Computed values

Q: What does r2SCAN give for CdGeAsP in Cc?
A: The lattice vibrational free energy at 50 K is 34 meV per atom, the lattice vibrational free energy at 100 K is 30 meV per atom, the lattice vibrational free energy at 200 K is 10 meV per atom, the lattice vibrational free energy at 298 K is -19 meV per atom, the lattice vibrational free energy at 600 K is -152 meV per atom and the lattice vibrational free energy at 1000 K is -388 meV per atom.

Q: What does r2SCAN + spin-orbit coupling give for CuInHfS4 in Imma (remark: The undoped crystal's own electrons and holes change the coefficient by 10 μV/K or more up to 10¹⁸ per cm³ at 600 K and up to 10¹⁹ at 900 K, and the second set's often at heavier doping and lower temperature too. Those values, of which some even have their sign reversed, hang on the gap, and on giving electrons and holes the same relaxation time. r2SCAN usually makes a gap too narrow. HSE06 gives these bands a gap of 1.29 eV)?
A: The S_undoped(300 K) is -382 μV/K, the S_undoped(600 K) is -204 μV/K and the S_undoped(900 K) is -160 μV/K.

Task: estimate the r2SCAN + spin-orbit coupling result for electrons in corundum-type dithulium trisulfide.
Answer: thermoelectric power (TEP) at 600 K with doping of 1e+18 per cubic centimetre -752 μV/K, thermoelectric power (TEP) at 600 K with doping of 1e+19 per cubic centimetre -553 μV/K, thermoelectric power (TEP) at 600 K with doping of 1e+20 per cubic centimetre -355 μV/K and thermoelectric power (TEP) at 600 K with doping of 1e+21 per cubic centimetre -161 μV/K

Q: What does r2SCAN+U give for K2VF5·H2O in C2/c (remark: has imaginary modes; without LO-TO splitting)?
A: The highest phonon wavenumber at q = 0 (without LO–TO splitting) is 3354 cm-1.